Formula & Space group & Theory & Remark & Energy of mixing ΔE_mix (reference states: SnGe₃O₈ and SnSi₃O₈, both in space group C2/m) [meV atom⁻¹] \\
\hline
SnSiGe2O8 & P-1 & GGA-PBEsol & doubtful: it includes the strain energy of another functional's geometry & 9.427 \\